DFT results

| compound | space group | case | theory | result |
|---|---|---|---|---|
| Ba-Mg-Ag-In compound BaMgAg₂In | I4̄m2, tetragonal | (100) surface, 6.8 Å thick | LDA | work function φ 3.44 eV |
| magnesium rhodium zinc silicide MgRh₂Zn₃Si₂ | P3m1, trigonal | - | r2SCAN | a-axis length 4.062 Å; c-axis length 8.352 Å |